Calculated properties

Within r2SCAN, ordered Zr0.5Ti1.5OS [P3m1, trigonal] is found to have a D_calc of 5.345 g/cm3, a mean NN distance of 2.259 Å, an a-axis lattice constant of 3.219 Å, a c of 11.46 Å and a mean O-site bond distance (CN = 6) of 2.203 Å.
NbMoN [Pmn2_1, orthorhombic] was studied in r2SCAN, where its D_calc equals 8.798 g/cm3, its mean NN distance equals 2.091 Å, its a-axis lattice constant equals 2.981 Å, its cell parameter along the b axis equals 5.269 Å, its c equals 4.876 Å and its mean Nb-site bond distance (CN = 3) equals 2.157 Å.